First-principles data

Compound & Symmetry & System & Method & Remark & Mode-averaged phonon-defect scattering rate at 2 THz with only the interatomic force constants (IFCs) perturbed [ns⁻¹] & Mode-averaged phonon-defect scattering rate at 3 THz with only the interatomic force constants (IFCs) perturbed [ns⁻¹] & Mode-averaged phonon-defect scattering rate at 4 THz with only the interatomic force constants (IFCs) perturbed [ns⁻¹] & Mode-averaged phonon-defect scattering rate at 6 THz with only the interatomic force constants (IFCs) perturbed [ns⁻¹] & Mode-averaged phonon-defect scattering rate at 8 THz with only the interatomic force constants (IFCs) perturbed [ns⁻¹] & Mode-averaged phonon-defect scattering rate at 12 THz with only the interatomic force constants (IFCs) perturbed [ns⁻¹] \\
\hline
3C-silicon carbide & F$\bar{4}$3m, No. 216 & indium-for-silicon substitution (In$_{\mathrm{Si}}$), defect charge -1, concentration 1e20 cm⁻³, carrier-phonon scattering not included & PBEsol (partly with r2SCAN force constants) + T-matrix and Boltzmann transport & the same calculation in r2SCAN missed its lab check on dopants that give free carriers; the defect's scattering is probably a little low; from a small supercell, whose images affect the defect strongly & 0.030 & 0.18 & 0.86 & 16 & 84 & 33 \\